Simulation summary

According to ωB97M-V without VV10//ωB97X-D3(BJ), gaseous SnF2(OH) (name: difluoro(hydroxo)tin) has a dipole moment of 3.31 D.
At the ωB97X-D3(BJ) level, gaseous Si(CH3)(OCH3)2(CH2CH2CH3) shows a dipole moment of 0.37 D.
At the ωB97M-V without VV10//ωB97X-D3(BJ) level, gaseous MoCl2 (name: molybdenum dichloride) shows a dipole moment of 2.71 D.
At the scalar-relativistic r2SCAN level, a single gas-phase pair of neutral Br and I atoms (lowest state found, positive when the dipole vector (− to +) points toward I) shows a dipole moment (2.2 Å apart) of 0.19 D and a dipole moment (2.4 Å apart) of 0.50 D.
At the scalar-relativistic r2SCAN level, a single gas-phase pair of neutral Zn and Sn atoms (lowest state found, positive when the dipole vector (− to +) points toward Sn) shows a dipole moment (0.7 Å apart) of -1.58 D, a dipole moment (0.8 Å apart) of -0.62 D, a dipole moment (0.9 Å apart) of -0.59 D, a dipole moment (1 Å apart) of -0.17 D, a dipole moment (1.1 Å apart) of 0.02 D and a dipole moment (1.2 Å apart) of 0.32 D.
At the PBE0-D3(BJ) level, gaseous AlCl2(NHtBu) shows a dipole moment of 2.78 D, a HOMO energy of -7.29 eV, a computed HOMO-LUMO gap of 6.41 eV, a zero-point energy of 372.9 kJ/mol, a standard entropy at 298 K of 431 J/(mol K) and a harmonic wavenumber of the strongest infrared band of 597 cm-1.
According to ωB97M-V without VV10//ωB97X-D3(BJ), gaseous WFCl5 (name: pentachlorofluorotungsten) has a dipole moment of 0.74 D.
According to ωB97M-V without VV10//ωB97X-D3(BJ), gaseous WF5(OEt) (name: ethoxopentafluorotungsten) has a dipole moment of 4.93 D.